First-principles data

bismuth iron oxide (R3c), under 5 GPa pressure | r2SCAN+rVV10 | vt (polycrystal) 2.485 km s⁻¹ | Debye temperature ΘD from the average sound velocity 365.1 K
Al₂InSb₃ (P3m1) | GGA-PBE | vt (polycrystal) 2.376 km s⁻¹ | Debye temperature ΘD from the average sound velocity 246.8 K